Simulation summary

1. Cs2TlAg2Br7 in I4/mmm, #139: r2SCAN+rVV10 Cs 5p orbital occupancy per atom 6.0, occupied Cs 5p band center relative to the Fermi level -7.26 eV, Tl 6s orbital occupancy per atom 2.0, occupied Tl 6s band center relative to the Fermi level -3.88 eV, Tl 6p orbital occupancy per atom 0.7, Ag 4d orbital occupancy per atom 9.6